Compound; Space group; Theory; Remark; Result
monoclinic MoSb₂Se; No. 14; r2SCAN; -; "ħω_p (intraband, unscreened) 1.38 eV; unscreened plasma energy (minimum over polarisation directions) 0.65 eV; lowest-energy plasmon 18.36 eV; solar-weighted absorptance of an optically thick sample 55 %; visible light transmittance of a 10 nm film 22 %; width of the hyperbolic frequency range 0.00 eV"
orthorhombic Al₅Co₆Mn; No. 65; r2SCAN; metallic, and in good metals electrons carry most of the heat; "B/G ratio 1.56; longitudinal sound velocity 7.08 km s⁻¹; transverse elastic wave velocity v_t 4.16 km s⁻¹; mean sound velocity v_m 4.61 km s⁻¹; Debye temperature θ_D 610 K; κ_min 1.7 W/m-K"
trigonal WZrBaO₆; No. 163; r2SCAN; -; "magnitude of the O quadrupole coupling constant 1.16 MHz; highest NQR transition frequency for O 0.331 MHz"
triclinic C₁₅H₁₃FO₃S; No. 2; r2SCAN+rVV10; -; theoretical energy band gap 3.44 eV
orthorhombic Sn₂Ga₇In; No. 65; r2SCAN; -; "mean Bader charge on indium atoms 0.30 e; mean Bader charge on gallium atoms -0.06 e; mean Bader charge on tin atoms 0.07 e"
orthorhombic Zn₂SeO₃F₂; No. 62; r2SCAN; -; "mean Bader charge on zinc atoms 1.47 e; mean Bader charge on selenium atoms 2.12 e; mean Bader charge on oxygen atoms -1.16 e; mean Bader charge on fluorine atoms -0.79 e"
hexagonal SnCu₂Ca; No. 194; HSE06; -; theoretical energy band gap 0.00 eV
monoclinic SmLa₂Cs₃S₆; No. 12; r2SCAN+rVV10; -; "m*_DOS (electrons) 1.3 m₀; N_C (300 K) 3.6e+19 cm⁻³; CB1–CB2 separation 0.43 eV; effective hole mass 1.5 m₀; valence-band density-of-states effective mass 3.1 m₀; valence band effective density of states N_v at room temperature 1.4e+20 cm⁻³"
La2MnGe3; Pmm2; r2SCAN; -; "C11 110 GPa; C12 37.4 GPa; C13 36.3 GPa; C22 122 GPa; C23 60.4 GPa; C33 148 GPa"
monoclinic Ir₄Rh₃Cr₂; No. 12; r2SCAN; -; volume 13.8 Å³ per atom
rhombohedral In₄Mg₂ScSr; No. 166; r2SCAN; -; resistivity × MFP, worst axis 29.5 ×10⁻¹⁶ Ω m²
rhombohedral SnInCo₃S₂; No. 166; HSE06; -; theoretical energy band gap 0.72 eV
HfZr2NiRh2In3; Amm2; r2SCAN; -; "imaginary part of the dielectric constant due to interband transitions at 0.5 eV 23; imaginary part of the dielectric constant due to interband transitions at 0.75 eV 22; imaginary part of the dielectric constant due to interband transitions at 1 eV 26; imaginary part of the dielectric constant due to interband transitions at 1.25 eV 31; imaginary part of the dielectric constant due to interband transitions at 1.5 eV 26; imaginary part of the dielectric constant due to interband transitions at 2 eV 23"
tetragonal InLaSr₂; No. 99; r2SCAN; -; net spin moment 0.27 μ_B/atom
orthorhombic Ir₃Sm₂Ge₅; No. 72; r2SCAN; -; "imaginary part of the dielectric constant due to interband transitions at 0.5 eV 61; imaginary part of the dielectric constant due to interband transitions at 0.75 eV 31; imaginary part of the dielectric constant due to interband transitions at 1 eV 21; imaginary part of the dielectric constant due to interband transitions at 1.25 eV 20; imaginary part of the dielectric constant due to interband transitions at 1.5 eV 19; imaginary part of the dielectric constant due to interband transitions at 2 eV 14"
orthorhombic NbLiCs₂Se₄; No. 70; r2SCAN+rVV10 shifted to the HSE06 gap; -; "refractive index for 589 nm light polarised parallel to the a-axis 2.39; real part of the refractive index for E ∥ b at 589 nm 2.30; refractive index n_c at 589 nm 2.27"
hexagonal In₂FeLa₆; No. 189; r2SCAN; -; N(E_F) 0.62 per eV per atom
tetragonal Al₃ZnAg₄Sr₂; No. 115; r2SCAN; -; N(E_F) 0.50 per eV per atom
cubic AlMnV₆; No. 200; r2SCAN; -; net spin moment 0.01 μ_B/atom
monoclinic PbTl₂Ge₂S₆; No. 15; r2SCAN+rVV10; -; "distance to the convex hull 5 meV per atom; atomization energy per atom 3.65 eV per atom; density ρ 5.53 g cm⁻³; E_form (SOC) -0.468 eV per atom"
hexagonal Zn₅Pr; No. 191; r2SCAN; -; "Re ε_r at 633 nm wavelength 5.3; Im(ε) at 633 nm 25"
monoclinic Co₄YbO₈; No. 12; r2SCAN+U; -; m_e* 37.00 m₀
Sr2ZrPt7Ge3; I-4m2; r2SCAN; -; "imaginary part of the dielectric constant due to interband transitions at 0.5 eV 32; imaginary part of the dielectric constant due to interband transitions at 0.75 eV 33; imaginary part of the dielectric constant due to interband transitions at 1 eV 32; imaginary part of the dielectric constant due to interband transitions at 1.25 eV 28; imaginary part of the dielectric constant due to interband transitions at 1.5 eV 27; imaginary part of the dielectric constant due to interband transitions at 2 eV 24"
orthorhombic KOH; No. 36; r2SCAN with spin–orbit coupling; -; "hole-band spin splitting 0.00 meV; conduction-band spin splitting 0.00 meV"
Zr4AlGe7; I-4m2; r2SCAN; metallic, and in good metals electrons carry most of the heat; "B/G ratio 1.41; longitudinal sound velocity 5.77 km s⁻¹; transverse elastic wave velocity v_t 3.48 km s⁻¹; mean sound velocity v_m 3.85 km s⁻¹; Debye temperature θ_D 436 K; κ_min 1.0 W/m-K"
orthorhombic Sn₇Mn₂La₃; No. 65; r2SCAN; -; "mean Bader charge on lanthanum atoms 1.43 e; mean Bader charge on manganese atoms 0.18 e; mean Bader charge on tin atoms -0.67 e"
rhombohedral Ni₁₂EuB₆; No. 166; r2SCAN; -; "occupation n_2p per B atom 2.7; centre of gravity of the occupied B 2p states with respect to the Fermi energy -4.60 eV"
K2ThW3O12; R-3m; r2SCAN shifted to the HSE06 gap with spin–orbit coupling; -; "refractive index for 589 nm light polarised normal to the c axis 2.15; refractive index n_c at 589 nm 2.18"
triclinic C₁₄H₁₄IN₃O₂; No. 2; HSE06; -; theoretical energy band gap 4.29 eV
orthorhombic Mn₄Hf₃Ge₄; No. 71; r2SCAN; -; net spin moment 0.00 μ_B/atom
tetragonal Pd₂Rh₄Hf₂B; No. 139; r2SCAN; -; "magnitude of the B quadrupole coupling constant 0.565 MHz; highest NQR transition frequency for B 0.283 MHz"
orthorhombic Au₅Pd₆Zr; No. 65; r2SCAN; -; resistivity × MFP, worst axis 18.6 ×10⁻¹⁶ Ω m²